First-principles data

compound, space group, functional, result
tetragonal SrPbRhO4, I4mm, MACE-MPA-0 (machine-learned potential), enthalpy of formation -1.55 eV atom⁻¹
tetragonal Ga2Cu, P4/mmm, AM05, DOS near EF (about ±0.2 eV) 0.353 states/eV per atom; average electron speed at the Fermi level 10.62 10⁵ m/s